Simulation summary

According to PBEsol on rescaled r2SCAN geometries, CTa [Fm-3m, no. 225] (remark: not checked against measurements) has a bulk ballistic conductance per unit area along [100] at 300 K of 0.951 ×10¹⁵ S/m².
According to PBEsol on rescaled r2SCAN geometries, AlNb3 [Pm-3n, no. 223] (remark: not checked against measurements) has a bulk ballistic conductance per unit area along [1-21] at 300 K of 1.00 ×10¹⁵ S/m².
According to RPBE on rescaled r2SCAN geometries, Si2Zr [Cmcm, no. 63] (remark: not checked against measurements) has a bulk ballistic conductance per unit area along [001] at 300 K of 0.381 ×10¹⁵ S/m².
At the PBEsol on rescaled r2SCAN geometries level, Al2Sc [Fd-3m, no. 227] (remark: not checked against measurements) shows a bulk ballistic conductance per unit area along [001] at 300 K of 0.533 ×10¹⁵ S/m².